Simulation summary

PBEsol gives TiPdGe in F-43m (under biaxial strain of +0.75% in the (110) plane) (remark: without LO-TO splitting) a top zone-centre optical mode of 249 cm⁻¹.

PET-OMAD-S (machine-learned potential) gives RuRhP in F-43m (remark: without LO-TO splitting) a top zone-centre optical mode of 349 cm⁻¹.